Simulation summary

Q: What does rev-vdW-DF2 give for H2 on Al-terminated Al3Ta(110) with 17.2 preadsorbed Al atoms per nm² (simulation cell of 1.4 nm² in the surface plane) (remark: this method missed its lab check on clean surfaces; a stray imaginary mode, so a lower structure may lie near)?
A: The adsorption energy (negative if bound) is -0.05 eV and the change in adsorption energy from the clean surface (positive if weaker) is 0.01 eV.

Q: What does HSE06-D3//r2SCAN+rVV10 give for CHF3 on the unpassivated (10-10) face of wurtzite ZnO (molecularly adsorbed at 0.75 per nm²) (remark: not checked against measurements)?
A: The adsorption energy (negative if bound) is -0.47 eV.

Q: What does HSE06-D3//r2SCAN+rVV10 give for C2H6 on fluorinated TiO2(101) (anatase) carrying 5.2 terminal F and 5.2 bridging F per square nanometre (molecularly adsorbed at 0.86 per nm²) (remark: not checked against measurements)?
A: The adsorption energy (negative if bound) is -0.24 eV.

Q: What does r2SCAN+rVV10//rev-vdW-DF2 give for Ru(CO)4 adsorbed on Al-terminated RuAl(100) precovered with 1.9 CH3CH(CH2)CH3 per nm² (1.07 nm² cell) (remark: the same calculation in rev-vdW-DF2 missed its lab check on clean surfaces; an adsorbed state may be short-lived; it may split as it lands)?
A: The adsorption energy (negative if bound) is -3.26 eV and the change in adsorption energy from the clean surface (positive if weaker) is -0.12 eV.

Task: estimate the RPBE//rev-vdW-DF2 result for CH3CH2CH3 adsorbed on Al-terminated D023-ZrAl3(110) (remark: the same calculation in rev-vdW-DF2 missed its lab check).
Answer: adsorption energy (negative if bound) 0.12 eV and formation energy (against CH4(g) and H2(g)) 1.72 eV

Q: What does optB88-vdW//rev-vdW-DF2 give for CH3 adsorbed on Ru(0001) precovered with 1.3 cod per nm² (1.59 nm² cell, cod: 1,5-cyclooctadiene) (remark: the same calculation in rev-vdW-DF2 missed its lab check on clean surfaces)?
A: The adsorption energy (negative if bound) is -2.02 eV.

Q: What does vdW-DF2 give for SiH2Cl2 adsorbed on bare TiC(100) (coverage 0.82 per nm², intact) (remark: the same calculation in r2SCAN+rVV10 missed its lab check; at best metastable, as a reacted form is lower in r2SCAN+rVV10)?
A: The adsorption energy (negative if bound) is -0.82 eV.

Q: What does RPBE//rev-vdW-DF2 give for BH3 adsorbate on Rh(211) predosed with 1.7 hfac per square nanometre (1.78 nm² cell, hfac: hexafluoroacetylacetonate) (remark: the same calculation in rev-vdW-DF2 missed its lab check on clean surfaces; the layer has a lower arrangement that the search missed; the search may have missed a lower arrangement of the layer)?
A: The adsorption energy (negative if bound) is -2.05 eV.

Task: estimate the r2SCAN+rVV10 result for HNMe2 adsorbed on bare diamond(100), with symmetric dimers (2×1) (molecularly adsorbed at 0.99 per nm²) (remark: this method missed its lab check; electrons probably enter the slab's conduction band, so it's sensitive to the cell and method).
Answer: adsorption energy (negative if bound) -1.08 eV

Task: estimate the ωB97M-V//r2SCAN+rVV10 result for O2 adsorbed on α-Al2O3(1-102) fluorinated to 8.2 terminal (μ1) F and 8.2 bridging F per nm² (molecularly adsorbed at 0.82 per nm²) (remark: not checked against measurements; the surface is metastable, as it has a lower form).
Answer: adsorption energy (negative if bound) -0.12 eV

Task: estimate the RPBE-D3//r2SCAN+rVV10 result for EtOH adsorbed on bare monoclinic ZrO2(001) (coverage 0.93 per nm², intact) (remark: the surface is metastable, as it has a lower form; at best metastable, as a reacted form is lower in r2SCAN+rVV10).
Answer: adsorption energy (negative if bound) -1.29 eV

Task: estimate the optB88-vdW//rev-vdW-DF2 result for SiHCl3 adsorbed at Ni/Si-terminated NiSi(111) with 1.3 nm⁻² of pre-adsorbed iPr-amd (1.54 nm² cell, iPr-amd: N,N'-diisopropylacetamidinate) (remark: the same calculation in rev-vdW-DF2 missed its lab check on clean surfaces).
Answer: adsorption energy (negative if bound) -0.65 eV

Task: estimate the RPBE//rev-vdW-DF2 result for BHI2 adsorbed on Mo(111) (remark: the same calculation in rev-vdW-DF2 missed its lab check; some starts fell apart, so it may be short-lived).
Answer: adsorption energy (negative if bound) -0.27 eV and formation energy (against HI(g), BH3(g) and H2(g)) -1.42 eV

Task: estimate the r2SCAN+rVV10 result for SF6 on aminated m-HfO2(001) (3.8 bridging NH2 and 3.8 bridging OH per nm²) (molecularly adsorbed at 0.95 per nm²) (remark: not checked against measurements; the surface is metastable, as it has a lower form).
Answer: adsorption energy (negative if bound) -0.36 eV

Q: What does r2SCAN+rVV10//rev-vdW-DF2 give for Ir(hfac)(CO)2 adsorbed on Ir(111) precovered with 5.6 CO per nm² (1.61 nm² cell, hfac: hexafluoroacetylacetonate) (remark: the same calculation in rev-vdW-DF2 missed its lab check on clean surfaces)?
A: The adsorption energy (negative if bound) is -2.41 eV and the change in adsorption energy from the clean surface (positive if weaker) is 1.21 eV.

Task: estimate the r2SCAN+rVV10 result for pyridine adsorbed on GaN(10-10), with one NH2 on each top Ga and one H on each top N (molecularly adsorbed at 1.01 per nm²) (remark: not checked against measurements).
Answer: adsorption energy (negative if bound) -0.50 eV

Q: What does rev-vdW-DF2//r2SCAN+rVV10 give for InMe3 adsorbed on α-cristobalite SiO2(101) with 4.9 Cl per nm² (coverage 0.61 per nm², intact) (remark: not checked against measurements)?
A: The adsorption energy (negative if bound) is -0.37 eV.

Task: estimate the r2SCAN+rVV10 result for methanol on the bare IrO2(110) surface (molecularly adsorbed at 0.83 per nm²) (remark: this method missed its lab check; the thin slab distorts).
Answer: adsorption energy (negative if bound) -2.24 eV

Task: estimate the rev-vdW-DF2//r2SCAN+rVV10 result for acetylacetone (enol) adsorbed on GaAs(100)-(2×2), ending in As-S pairs (molecularly adsorbed at 0.78 per nm²) (remark: not checked against measurements).
Answer: adsorption energy (negative if bound) -0.72 eV

Q: What does r2SCAN+rVV10//rev-vdW-DF2 give for CH3 adsorbed on Si-terminated NiSi2(111) precovered with 9.5 Cl per nm² (1.15 nm² cell) (remark: the same calculation in rev-vdW-DF2 missed its lab check on clean surfaces; the surface itself rearranges; the layer rearranges into a higher form than its reference, and a lower one may exist)?
A: The adsorption energy (negative if bound) is -1.63 eV and the change in adsorption energy from the clean surface (positive if weaker) is 1.07 eV.

Task: estimate the RPBE//rev-vdW-DF2 result for CF2CCHC(CF2)OH on the Al/Cu-terminated (101) facet of the θ phase of CuAl2 (remark: the same calculation in rev-vdW-DF2 missed its lab check).
Answer: adsorption energy (negative if bound) -0.92 eV and formation energy (against H2O(g), CH4(g), HF(g) and H2(g)) 11.39 eV

Task: estimate the rev-vdW-DF2 result for SiH4(ads) on Si-terminated t-WSi2(112) (W precoverage = 18.5 nm⁻²) (simulation cell of 1.24 nm² in the surface plane) (remark: this method missed its lab check on clean surfaces; an adsorbed state may be short-lived; it may split as it lands; the layer is metastable).
Answer: adsorption energy (negative if bound) -2.74 eV

Task: estimate the r2SCAN+rVV10//rev-vdW-DF2 result for the Al(CH3)2Cl/Al3Sc(111) adsorption system (Al/Sc-terminated, precovered with 10.3 Sc atoms nm⁻²) (simulation cell of 1.16 nm² in the surface plane) (remark: the same calculation in rev-vdW-DF2 missed its lab check on clean surfaces; the surface itself rearranges; may include the slab's own magnetism; the program warned about an electronic state; an adsorbed state may be short-lived; it may split as it lands).
Answer: adsorption energy (negative if bound) -3.26 eV

Task: estimate the r2SCAN+rVV10//rev-vdW-DF2 result for adsorbed AlI3 on RhAl(110) (mixed Al/Rh termination, CH2CHCH2 precoverage 3.0 nm⁻²) (simulation cell of 1.01 nm² in the surface plane) (remark: the same calculation in rev-vdW-DF2 missed its lab check on clean surfaces).
Answer: adsorption energy (negative if bound) -2.65 eV